Calculated properties

Within r2SCAN molecular dynamics, the recoil ejection of SiO from the surface of Si0.5Ge0.5(100)-(2×1) with one H per dimer atom plus 19.6 additional O per nm² (kick along the outward normal to the group SiO as a whole with ligands that it shared with its neighbours, which has 2 Si-O, 1 Si-Ge and 1 O-Si bonds to the surface and whose Si lies 4.75 Å below the highest atom, 1.22 nm² cell at 0 K, one trajectory after a recoil of 16.37 eV) (remark: may be off, as the trajectory didn't conserve energy well) is found to have an instantaneous restoring force experienced by the SiO moiety at time 6.51 fs of 8.91 eV/Å, an instantaneous restoring force experienced by the SiO moiety at time 13.8 fs of 9.06 eV/Å, an instantaneous restoring force experienced by the SiO moiety at time 22.59 fs of 6.34 eV/Å, an instantaneous restoring force experienced by the SiO moiety at time 36.09 fs of 3.53 eV/Å, an instantaneous restoring force experienced by the SiO moiety at time 54.09 fs of 2.50 eV/Å and an instantaneous restoring force experienced by the SiO moiety at time 87.09 fs of -0.54 eV/Å. the reaction MoH2Cp2* → MoH2(cyclo[CCHCHCHCH])(Cp)* + H* on Mo(110) was studied in RPBE//rev-vdW-DF2 (remark: an adsorbate's ring lies on the surface, and has nearly left its metal; it probably has a faster way to split), where its activation energy from the adsorbed reactant equals 1.01 eV. amorphous Zr41Si11N48 with one added Mg atom (optimized from starting points in the largest free-volume pockets, avg. over sites) was studied in PBEsol on r2SCAN geometries (remark: the same calculation in r2SCAN missed its lab check; a learned potential made the glass; other atoms move most in some hops; some hops don't start from their lowest state; the glass settled further at some sites; single hops understate the barrier to diffusion), where its minimum migration energy for one hop equals 1.05 eV and its transition-state solution energy for the easiest hop, relative to bulk magnesium equals 1.01 eV. The Na_{Zn}–N_{O} pair in wurtzite ZnO (charge +2, spin 1, about C1 symmetry, nucleus: O with 4 Zn at 1.93 to 1.98 Å, 3.15 Å from the atom with the most spin) was studied in PBEsol on HSE06 geometries, where its isotropic ¹⁷O hyperfine constant A_iso equals -4.77 MHz, its anisotropic ¹⁷O hyperfine coupling constant b (A∥ = a + 2b) equals -1.81 MHz, its C_Q(¹⁷O) equals -0.49 MHz and its Voronoi spin population of the atom equals 0.021 electrons. an adsorbed Ti monomer at a type-B step (triangular microfacet) on Cu(111) was studied in transition-state theory on r2SCAN+rVV10 (remark: this method missed its lab check on barriers), where its jump rate per path over the step edge to the lower terrace at 25 °C equals 0.060 s⁻¹, its jump rate per path over the step edge to the lower terrace at 100 °C equals 30 s⁻¹, its jump rate per path over the step edge to the lower terrace at 250 °C equals 35000 s⁻¹ and its jump rate per path over the step edge to the lower terrace at 400 °C equals 1.8e+06 s⁻¹. Within r2SCAN+rVV10//rev-vdW-DF2, the reaction Ru(Me-amd)2* → Ru(CH3NC(CH3)NCH2)(Me-amd)* + H* on Al/Ru-terminated RuAl(110) (Me-amd: N,N'-dimethylacetamidinate) (remark: the same calculation in rev-vdW-DF2 missed its lab check; the slab's lower magnetic state isn't used) is found to have an activation energy from the adsorbed reactant of 0.55 eV. a regular Si-O bond near the interface of SiO2 on the polar faces of 4H-SiC (model 4) (1.4 Å into the amorphous SiO2 from interface 1, the Si face, (0001), of 4H-SiC against SiO2, total charge 0, reaction: Si-O + H2O → Si-OH + H-O) was studied in r2SCAN+rVV10 (remark: one path at one site in one model; not checked against measurements), where its initial-state energy relative to the isolated neutral site and gas-phase H2O equals -0.42 eV, its energy of the transition state with respect to the neutral site plus free H2O equals 1.02 eV and its formation energy of the final state from the neutral site and gas-phase H2O equals 0.39 eV. The Re_{Al} defect in Al7BN8 (space group Cm, no. 8) (alloy with ordered site occupancy, 4b crystallographic site with 4 adjacent nitrogen atoms, 1.90 Å away on average) was studied in r2SCAN with HSE06 band edges (remark: spin-orbit coupling matters here, and is left out; less sure for a partly filled d or f shell; the host's gap may be too narrow), where its E(−1/−2) - E_VBM equals 4.39 eV and its E_CBM - E(−1/−2) equals 0.70 eV.